* cobalt chloride (CoCl$_2$) in Fm$\bar{3}$m: MS2 (remark: not the ground state; doubtful: it includes the strain energy of another functional's geometry) energy relative to the R$\bar{3}$m phase 364.8 meV/atom
* zirconium ditelluride (ZrTe$_2$) in Pa$\bar{3}$: MACE-MPA-0 (machine-learned potential) (remark: doubtful: it includes the strain energy of another functional's geometry) energy relative to the R$\bar{3}$m phase 281.8 meV/atom
* Au2Ag3 in I4/mmm: SCAN (remark: doubtful: it includes the strain energy of another functional's geometry) energy relative to the R$\bar{3}$m phase -15.70 meV/atom
* silver bismuth telluride (AgBiTe$_2$) in P4/mmm: PET-OMAD-S (machine-learned potential) energy relative to the R$\bar{3}$m phase 98.41 meV/atom
* EuNi$_4$Sb$_2$ in I4/mcm: HSE06 (remark: doubtful: it includes the strain energy of another functional's geometry) energy relative to the R$\bar{3}$m phase -29.46 meV/atom
* sodium oxide (Na$_2$O) in P$\bar{3}$m1: PBEsol+D3(BJ) (remark: doubtful: it includes the strain energy of another functional's geometry) energy relative to the R$\bar{3}$m phase 83.58 meV/atom
* TaCo3 in P63/mmc: WC (remark: doubtful: it includes the strain energy of another functional's geometry) energy relative to the R$\bar{3}$m phase 6.19 meV/atom
* Fe3Ni in Cmmm: RPA@PBEsol (remark: doubtful: it includes the strain energy of another functional's geometry) energy relative to the R$\bar{3}$m phase 19.15 meV/atom
* MgHf2N in R3m: HSE06 (remark: doubtful: it includes the strain energy of another functional's geometry) energy relative to the R$\bar{3}$m phase 8.98 meV/atom
* nickel ditelluride (NiTe$_2$) in P6$_3$/mmc: vdW-DF3-opt2 (remark: doubtful: it includes the strain energy of another functional's geometry) energy relative to the R$\bar{3}$m phase 72.94 meV/atom
* CuPt-ordered In$_{0.5}$Ga$_{0.5}$Sb: LDA energy relative to the R$\bar{3}$m phase -125.5 meV/atom
* palladium(II) selenide (PdSe) in P6$_3$/mmc: r2SCAN (remark: doubtful: it includes the strain energy of another functional's geometry) energy relative to the R$\bar{3}$m phase -61.09 meV/atom